Simulation summary

When an F atom (in F3Si; bonded to Si; one of 2 alike) of reacted SiF4 (split into F3Si (on Al, F and O) and F (on Al)) on amorphous Al$_2$O$_3$ surface at a coverage of 7.2 F atoms per nm² (0.90 nm⁻² coverage) is calculated with r2SCAN ΔSCF on r2SCAN+rVV10 geometries (remark: not checked against measurements; one small patch, and a learned potential made the glass; the surface is metastable, as it has a lower form; other products may be lower), the F 1s core-level shift with respect to Si-bound F in gaseous SiF$_4$ is -1.08 eV, the ΔBE_initial(F 1s) vs. F bonded to Si in SiF$_4$(g) is 0.13 eV and the final-state contribution to the F 1s core-level shift relative to F bonded to Si in gas-phase SiF$_4$ is -1.21 eV.